1. LaEuTi2O6 in Imm2: DFT-r2SCAN volume per atom 12 Å3/atom
2. F7Mg2Tl3 in Cmmm, no. 65: DFT-r2SCAN calculated bandgap energy 3.8 eV
3. CoF9Ga2 in C2/m, no. 12: r2SCAN+U E_form -2.6 eV atom⁻¹
4. FeLi3O5V in Cm, no. 8: DFT-r2SCAN volume per atom 9 Å3/atom
5. Li2SO4·H2O in P21, no. 4: r2SCAN+rVV10 ρ_calc 2.15 g/cm³, decomposition energy ΔEd (compound minus competing phases) -6 meV/atom, energy of cohesion 4.30 eV atom⁻¹ [experiment: density = 2.06 g/cm³ (monoclinic)]
6. TlCaHfF7 in Cmcm: DFT-HSE06 calculated smallest valence-to-conduction band separation at the same k-point 6.77 eV
7. AlAuHf in F-43m, no. 216: r2SCANh volume per atom 20 Å3/atom
8. HgKPb in P63/mmc, no. 194: DFT-r2SCAN incompressibility 19 GPa
9. LiGeSiN3 in Cc: DFT-r2SCAN incompressibility 151 GPa
10. BeOs2 in I4/mmm, no. 139: DFT-PBE ρ_calc 17.80 g/cm³, decomposition energy ΔEd (compound minus competing phases) 14 meV/atom, energy of cohesion 6.96 eV atom⁻¹, Fermi-level density of states 0.61 per eV per atom
11. Ba2HgAs2 in I4/mmm: DFT-HSE06 calculated smallest valence-to-conduction band separation at the same k-point 1.08 eV
12. AgAsH4S4 in C2: DFT-r2SCAN volume per atom 18 Å3/atom
13. Na2LiGdBr6 in R3: r2SCAN+rVV10 (remark: the crystal is unstable) oxidative stability limit versus sodium 3.49 V, cathodic limit vs. Na 1.53 V, width of the electrochemical stability window vs. Na 1.95 V
14. F2HP in Pnma, no. 62: r2SCAN+D4 magnetic moment per atom 0.0 μ_B/atom
15. Cs3Cu4O8 in P-1, no. 2: DFT-r2SCAN E_form -1.0 eV atom⁻¹
16. Co8O(PO4)4Cl3 in P1: r2SCAN+U calculated smallest valence-to-conduction band separation at the same k-point 1.48 eV